First-principles data

Te2Se (#186)
functional: HSE
calculated E_g (direct): 0.85 eV
calculated SOC-corrected band gap: 0.41 eV
calculated direct gap E_g,dir with spin-orbit coupling included: 0.49 eV

Sr3BiP (#221)
functional: r2SCAN+rVV10
DOS effective mass m_d* of the conduction band: 0.058 m_e
effective density of states at the conduction band edge at room temperature: 3.5e+17 cm⁻³
CB1–CB2 separation: 0.50 eV
hole effective mass m_p*: 0.33 m_e
hole density-of-states effective mass: 0.57 m_e
effective density of states in the valence band at room temperature: 1.1e+19 cm⁻³